Computed values

## Hf3VS4Se4 [Pm], sheet, 1 layer
rVV10 results
work function: 5.83 eV

## epsilon-VPO5 [Cc], Si substituting for P, 1 in 4
B3LYP results
remark: doubtful: the run may have ended in a false, metastable or unconverged electronic or spin state
calculated widest gap near the Fermi level: 2.882 eV
calculated gap between filled and empty levels: 0.000 eV
net spin moment of the cell: 0.250 μB
largest spin moment on one atom: 0.084 μB

## tetragonal CaRhBi2 [P4/nmm, No. 129]
HSE results
density of states within about 0.4 eV of the Fermi level: 0.493 states/eV per atom

## pyrite-type PtN2, (001) face, 4.8 Å film
GGA-PBEsol results
remark: doubtful: the cell's symmetry or starting geometry may have kept it from a lower structure
ionization energy: 5.12 eV

## LaFe2Si [R3m], neutral Si vacancy, 32-atom cell, from the pure elements
r²SCAN results
formation energy: 3.39 eV

## monoclinic La2Fe2Al2C [C2/m, No. 12]
DFT-LDA results
remark: doubtful: it includes the strain energy of another functional's geometry
formation energy: -0.31 eV per atom

## tetragonal Ba2Mg4Sn3Bi [P-4m2, No. 115]
HSE results
density of states within about 0.4 eV of the Fermi level: 0.152 states/eV per atom

## monoclinic Li3Ba2NbN4 [C2/c, No. 15]
r²SCAN results
remark: doubtful
electron effective mass: 1.47 electron masses

## tetragonal RbLiZnSe2 [I-4m2, No. 119], Sb substituting for Se (SbSe), 1 in 18
DFT-LDA results
calculated gap between filled and empty levels: 0.100 eV

## Mo5S3Se7 [Cm], sheet, 1 layer
rVV10 results
remark: doubtful
electron affinity: 4.21 eV

## monoclinic YSc3In2N6 [C2, No. 5], Hg substituting for In (HgIn) (site 1 of 2), 16.7% Hg
r²SCAN results
lattice constant a: 5.660 Å
lattice constant b: 9.939 Å
lattice constant c: 5.609 Å
mean distance from the doped site to its 6 nearest neighbours: 2.425 Å
change in volume per atom: 0.579 %

## trigonal V4Cr2Mn3 [P-3m1, No. 164], (11-20) face, 8.0 Å film
WC results
calculated band gap: 0.00 eV

## cubic YRhPdIn [F-43m, No. 216], Ir substituting for Rh (IrRh), 1 in 8
N12 results
substitution energy: 0.33 eV

## V2Al3, (100) surface slab, about 9 Å thick ({310} on the underlying cubic axes)
HSE results
density of states within about 0.2 eV of the Fermi level: 0.478 states/eV per atom

## orthorhombic Nb6WIr [Amm2, No. 38]
r²SCAN results
density of states within about 0.4 eV of the Fermi level: 0.683 states/eV per atom

## monoclinic Zr4GeP2 [P21/m, No. 11], neutral vacancy on the Zr sublattice (VZr) (next to 4 P), 28-atom cell
r²SCAN results
density of states within about 0.4 eV of the Fermi level: 0.464 states/eV per atom